{"formula": "wurtzite SiGe", "sg": "P63mc", "case": "+1.2% biaxial strain in the (0001) plane", "xc": "PBEsol on HSE06 bands with spin–orbit coupling", "electron mobility μ_e normal to the strain plane at 300 K [cm² V⁻¹ s⁻¹]": 365.2}
{"formula": "AgTlGeF₆", "sg": "P312", "case": "-3% biaxial strain in the (0001) plane", "xc": "SevenNet-0 (machine-learned potential)", "elastic strain energy [meV/atom]": 5.975, "average of the two in-plane principal stresses (tension taken as positive) [GPa]": -1.643}
{"formula": "MgTi₄SnC₂", "sg": "P6̄m2", "xc": "PET-OMat-S (machine-learned potential)", "remark": "without LO-TO splitting", "ω_max(Γ) [cm^-1]": 623}
{"formula": "Ta₃VO₁₀", "sg": "P1", "xc": "PBEsol", "compression modulus [GPa]": 126}
{"formula": "BaCdOPo", "sg": "P6₃mc", "case": "+2.25% biaxial strain in the (10-10) plane, other dimensions held", "xc": "r2SCAN", "computed VBM–CBM gap [eV]": 1.05}
{"formula": "TaGe₂", "sg": "I4/mmm", "xc": "SCAN", "DOS near E_F (about ±0.2 eV) [states/eV per atom]": 0.265, "avg. Fermi velocity v_F [10⁵ m/s]": 8.227}
{"formula": "CaZn2GaAl", "sg": "I-4m2", "xc": "PET-OMAD-S (machine-learned potential)", "enthalpy of formation [eV atom⁻¹]": -0.33}
{"formula": "Sc₄Au₃In", "sg": "R3̄m", "case": "-1% biaxial strain in the (10-10) plane", "xc": "PET-OMat-S (machine-learned potential)", "elastic strain energy [meV/atom]": 1.721, "average of the two in-plane principal stresses (tension taken as positive) [GPa]": -1.357}
{"formula": "orthorhombic InVO₄", "xc": "DD-RSH-CAM", "computed minimum direct energy gap [eV]": 6.406}
{"formula": "Y3In2Al", "sg": "P4/mmm", "xc": "HSE06", "lowest ω_opt(Γ) (< 0 if imaginary) [cm^-1]": 68.62}
{"formula": "MoRu", "sg": "Pmma", "xc": "HSE06", "DOS near E_F (about ±0.2 eV) [states/eV per atom]": 0.851, "avg. Fermi velocity v_F [10⁵ m/s]": 4.272}
{"formula": "MnAu₄", "sg": "I4/m", "case": "on the lattice of TiAu4", "xc": "HISS", "computed VBM–CBM gap [eV]": 0.00}
{"formula": "Sr₂Cd₄AlInSi₂", "sg": "C2", "case": "on the lattice of Sr2Zn4AlInSi2", "xc": "r2SCAN", "remark": "without LO-TO splitting", "ω_max(Γ) [cm^-1]": 410}
{"formula": "Ga₂Al₄N₅As", "sg": "Cm", "xc": "PET-OMat-S (machine-learned potential)", "Voigt–Reuss–Hill shear modulus [GPa]": 79.28, "VRH Young's modulus [GPa]": 201.0, "ν_VRH": 0.268, "estimated Vickers hardness (empirical correlation) [GPa]": 11.97, "longitudinal sound velocity v_l (polycrystalline) [km s⁻¹]": 7.614, "polycrystalline shear wave velocity [km s⁻¹]": 4.288}
{"formula": "W", "sg": "Pm-3n", "case": "+2.4% biaxial strain in the (110) plane, other dimensions held", "xc": "EAM (force field)", "remark": "without LO-TO splitting", "ω_max(Γ) [cm^-1]": 197}
{"formula": "Ag₂GaScS₄", "sg": "I4̄", "xc": "PBEsol", "electron effective mass [m₀]": 0.90}